Computed values

hybrid DFT (HSE06) gives CsMnCr2O8 [P-1, No. 2] a computed band gap of 2.7 eV.
hybrid DFT (HSE06) gives GdYFe2O6 [Pmc21] a computed band gap of 3.6 eV.